## SiO2 on Si0.5Ge0.5(001) strained to Si, Si dangling bond (backed by two Si and one Ge, a centre of the Pb family) near the interface, 0.9 Å into the Si0.5Ge0.5 from interface 1, total charge 0, reaction: Si-H + HF → Si-F + H2
HSE06 results
remark: one path at one site in one model; the products have a lower arrangement; not checked against measurements
product-state energy referenced to the isolated neutral passivated defect and gaseous HF: -0.50 eV